Computed values

Compound; Case; Theory; Remark; Result
gallium zinc oxide (amorphous, 1 Ga per 5 Zn); 12 Ga atoms, melt-quench model no. 5, without defects; DFT-r2SCAN; "such values missed their lab check; a learned potential made the glass"; mean size of the quadrupole coupling C_Q of ⁷¹Ga (over all) 13.7 MHz
amorphous In-Ga-Zn-O (In:Ga:Zn = 3:2:1); 24 Ga atoms, melt-quench model no. 8, without defects; HSE06 on r2SCAN geometries; "such values missed their lab check; a learned potential made the glass"; "mean size of the quadrupole coupling C_Q of ⁷¹Ga (over all) 15.1 MHz; mean size of the quadrupole coupling C_Q of ⁷¹Ga (over the 15 bonded to 4 O) 16.5 MHz; mean size of the quadrupole coupling C_Q of ⁷¹Ga (over the 9 bonded to 5 O) 12.9 MHz"
amorphous Ga-Zn oxide (Ga:Zn = 2:1); 48 Ga atoms, defect-free, quenched sample 5; DFT-r2SCAN; "such values missed their lab check; a learned potential made the glass"; "mean size of the quadrupole coupling C_Q of ⁷¹Ga (over all) 16.1 MHz; mean size of the quadrupole coupling C_Q of ⁷¹Ga (over the 33 bonded to 4 O) 15.8 MHz; mean size of the quadrupole coupling C_Q of ⁷¹Ga (over the 15 bonded to 5 O) 16.8 MHz"